Simulation summary

We ran r2SCAN on B6 Fe12 La1 in R-3m and found that its largest local moment is 2.58 μ_B, its magnetisation μ<sub>0M</sub> is 1.48 T, its magnitude of the spin polarisation P at the Fermi energy is 33 % and its ferromagnetic stabilization energy relative to the lowest competing magnetic order is 81 meV per magnetic atom. As measured, B6 Fe12 La1 (R-3m) has an ordered moment of 0.43 μB (SrNi12B6 type, for Fe, 1.5 K, amplitude-modulated structure, both Fe sites).